At the HSE level, Hf on Al's site next to Si on Al's site in theta-Al2O3 in C2/m (charge -1, spin 1/2, on the Al site with 4 O at a mean 1.77 Å and the Al site with 6 O at a mean 1.93 Å, about Cs symmetry, nucleus: O with 3 Al at 1.78 to 1.82 Å, 3.31 Å from the atom with the most spin) shows a net p spin on the atom (in its PAW sphere) of 0.046 electrons.
At the HSE level, O_{N}-Mg_{Al} in 2H-AlN (charge +1, spin 1/2, about Cs symmetry, nucleus: N with 4 Al at 1.88 to 1.90 Å, 2.92 Å from the atom with the most spin) shows a net p spin on the atom (in its PAW sphere) of 0.044 electrons.
At the HSE level, Sc_{Hf}-La_{Hf} in ordered Hf0.5Zr0.5O2 in #7 (polar orthorhombic phase, Hf and Zr in alternate (001) planes, charge -1, spin 1/2, about C1 symmetry, nucleus: O with 1 O at 2.08 Å, 2 Zr at 2.17 to 2.29 Å, 1 Hf at 2.20 Å and 1 Sc at 2.31 Å, 2.08 Å from the atom with the most spin) (remark: this charge is never the stable one) shows a net p spin on the atom (in its PAW sphere) of 0.344 electrons.
According to HSE, C on O's site next to Mg on Zr's site in monoclinic ZrO2 in P21/c (charge -1, spin 1/2, on the O site with 3 Zr at a mean 2.09 Å, about C1 symmetry, nucleus: O with 4 Zr at 2.15 to 2.29 Å, 4.77 Å from the atom with the most spin) (remark: this charge is never the stable one) has a net p spin on the atom (in its PAW sphere) of 0.005 electrons.